Calculated properties

According to WC, a neutral missing carbon atom (6-fold site) in rhombohedral aluminum carbide (in-plane strain: +1.5% biaxial, plane: (0001), cell size: 49 atoms, μ_Al at the Al-rich limit) (remark: doubtful: it includes the strain energy of another functional's geometry) has an E_form of 2.40 eV.
According to DFT (r2SCAN), a neutral Li vacancy in MnPd2Li in Fm-3m (32-atom cell, from the pure elements) (remark: doubtful: it includes the strain energy of another functional's geometry) has an E_form of 1.56 eV.
At the DFT (PBE) level, a neutral missing germanium atom (site 3 of 3) in rhombohedral Ge₃Si in R3̄m, No. 166 (32-atom simulation cell, Si-rich chemical potentials) shows an E_form of 2.19 eV.
According to DFT (PBEsol), the neutral oxygen interstitial in trigonal Al₂Ga₃InN₆ in P3m1, No. 156 (36-atom supercell, referenced to the pure elements) (remark: doubtful: it includes the strain energy of another functional's geometry) has an E_form of 0.43 eV.
At the PET-OMat-S+D3(BJ) (machine-learned potential) level, a neutral Bi vacancy (site 2 of 4) in Bi2SbTe3 in P3m1 (36-atom cell, from the pure elements) shows an E_form of 1.17 eV.
According to DFT (PBE), a neutral Zr interstitial in HfZr3O8 in I-42m (24-atom cell, from the pure elements) (remark: doubtful: it includes the strain energy of another functional's geometry) has an E_form of 3.84 eV.
According to DFT (PBE), a neutral missing silicon atom in rhombohedral HfSiC₂ in R3m, No. 160 (28-atom supercell, referenced to the pure elements) has an E_form of 6.44 eV.
According to r2SCAN+D3(BJ)-ATM, neutral interstitial arsenic in rhombohedral Ga₆InAs₂Sb₅ in R3m, No. 160 (42-atom supercell, referenced to the pure elements) (remark: doubtful: it includes the strain energy of another functional's geometry) has an E_form of 2.12 eV.
According to r2SCAN+rVV10, a neutral B interstitial in NiH in Fm-3m (32-atom cell, H-rich) (remark: doubtful: it includes the strain energy of another functional's geometry) has an E_form of 1.07 eV.
According to PET-MAD-S 1.6+D3(BJ) (machine-learned potential), a neutral missing tungsten atom (next to 3 S and 3 Se) in orthorhombic W₂SSe₃ in Pmn2₁, No. 31 (24-atom supercell, referenced to the pure elements) has an E_form of 4.66 eV.
At the DFT (PBE) level, a neutral missing nitrogen atom (site 1 of 8) in monoclinic Ge₃Si₃N₈ in Pm, No. 6 (28-atom supercell, referenced to the pure elements) (remark: doubtful) shows an E_form of 3.06 eV.
According to SevenNet-0+D3(BJ) (machine-learned potential), a neutral missing oxygen atom (next to 3 Pd) in hexagonal Pd₃Mg₂O₈ in P6₃mc, No. 186 (26-atom supercell, referenced to the pure elements) has an E_form of 1.18 eV.
At the DFT (r2SCAN) level, a neutral missing oxygen atom (next to 2 Ir and 1 Rh) in orthorhombic IrRhO₄ in Cmmm, No. 65 (24-atom supercell, referenced to the pure elements) (remark: doubtful: it includes the strain energy of another functional's geometry) shows an E_form of 3.50 eV.
At the DFT (PBE) level, a neutral In vacancy in zinc-blende InAs in F-43m (32-atom cell, In-rich) (remark: doubtful: it includes the strain energy of another functional's geometry) shows an E_form of 2.75 eV.
At the DFT (PBEsol) level, neutral antisite aluminum on the phosphorus sublattice in rhombohedral Al₂PAs in R3m, No. 160 (biaxially strained by +4.5% in the (0001) plane ({111} in cubic notation), cell of 28 atoms, elemental reference states) shows an E_form of 3.35 eV.
According to DFT (r2SCAN), a neutral W vacancy (8-fold site) in NbW3 in Cmmm (36-atom cell, W-rich) has an E_form of 4.17 eV.